Computed values

Crystal  Symmetry  Functional  Remark  Bulk modulus [GPa]  experiment
rhombohedral Hg7Se2Te5  R3m, rhombohedral  Stillinger-Weber (force field)  -  45  -
TiW2  I4/mmm  EAM (force field)  -  221  -
trigonal ordered PbAl0.25Ga0.75SiH  P3m1, trigonal  MACE-MPA-0 (machine-learned potential)  doubtful: it relaxed to a cell whose proportions differ from the given one's by over 8%  43  -
γ-TiAl  P4/mmm, tetragonal  EAM (force field)  -  70  TiAl (γ, P4/mmm): bulk modulus = 111 GPa